| Formula | System | Functional | Remark | Segregation energy from a substitutional site in bulk TiSi2 (negative if bound) (most stable site) [eV] |
|---|---|---|---|---|
| P substituting for Si at the coincidence interface of C54 TiSi2(001) with Ti-terminated TiN(111) | one solute atom per 1.38 nm², matched at 7:19 surface cells, rotated by 4.2°, TiN strained by -3.1% and -3.6%, with a the shortest axis and c the longest | RPBE | not checked against measurements; an idealized interface, with no sites tried inside the TiN; the host has moments that may be an artifact; the interface was relaxed in a higher electronic state | -0.57 |